Simulation summary

Calculations on Ni3Cu [P4/nmm] with DFT (r2SCAN) (remark: the magnetic order is undecided) yield a net magnetic moment μ of 0.5 Bohr magnetons per atom.
With DFT (r2SCAN), we obtain for NaCaY2F9 [P6_3] a calculated energy gap of 8.8 eV.
With r²SCAN+rVV10, we obtain for Rb2MnBr5 [P4/mmm] a maximum local magnetic moment of 3.76 μB, a μ0M of 0.00 T and a min(E_non-FM) − EFM of -21 meV per magnetic atom.
With DFT (r2SCAN), we obtain for CoFe2S4 [Pban] a maximum local magnetic moment of 3.26 μB, a μ0M of 0.00 T and a min(E_non-FM) − EFM of -128 meV per magnetic atom.